At the N12-SX level, tetragonal Ba<sub>2</sub>InO<sub>3</sub>Br (100) [P4/nmm, tetragonal] (4.2 Å thick film) shows a computed E<sub>gap</sub> of 2.82 eV.

At the DFT (PBEsol) level, an atomically thin sheet of ReSeTe shows a computed widest band gap in the vicinity of the Fermi level of 1.042 eV and a computed energy separation between the highest filled and lowest empty states of 1.042 eV.

According to DFT (PBEsol), a neutral Te interstitial in RbTe [Pbam] (32-atom cell, Te-rich) has a defect formation energy of 0.78 eV.

According to r2SCAN meta-GGA, a Fe atom occupying a Cu lattice site in monoclinic CuWO<sub>3</sub>F<sub>2</sub> [P2<sub>1</sub>/m, monoclinic] (on 1 of 4 sublattice sites) has an energy of substitution of -1.86 eV.

At the DFT (PBEsol) level, the (11-20) surface of Pb2CdSeTe2 [P3m1] (4.4 Å film) shows a surface energy of 0.21 J m⁻².

At the DFT (PBEsol) level, the neutral Ge self-interstitial in hexagonal Rh<sub>2</sub>Zn<sub>4</sub>GeSi [P-6m2, hexagonal] (relative to the pure elements, supercell of 32 atoms) shows a defect formation energy of 1.57 eV.

According to r2SCAN meta-GGA, tetragonal TaNbMo<sub>2</sub> (110) [P4/mmm, tetragonal] (4.5 Å thick film) has a vacuum work function of 4.50 eV.

At the BLYP+U level, monoclinic SrCuTaS<sub>4</sub> [P2<sub>1</sub>/m, monoclinic] (remark: doubtful) shows a reciprocal of the direction-averaged inverse hole effective mass of 2.404 mₑ.

At the MGGAC level, rhombohedral CsRbO [R3m, rhombohedral] shows an electron effective mass of 0.47 mₑ.

According to PBEsol+DMFT, tetragonal MnGaGe [P4/nmm, tetragonal] has a maximum PM-phase persistent d-shell moment of 2.413 μB and a largest instantaneous d-shell magnetic moment of 2.902 μB.

According to MACE-MPA-0 (machine-learned potential), the neutral Mn self-interstitial in tetragonal MnAu<sub>5</sub>Cu [P4/mmm, tetragonal] (relative to the pure elements, supercell of 28 atoms) has a defect formation energy of -0.26 eV.

At the BLYP level, a neutral Cs vacancy defect (4-fold site) in rhombohedral Cs<sub>4</sub>ZnAs<sub>2</sub> [R-3m, rhombohedral] (simulation box of 28 atoms) (remark: doubtful) shows a cell spin magnetic moment of 0.002 μB and a largest atomic spin magnetic moment of 0.000 μB.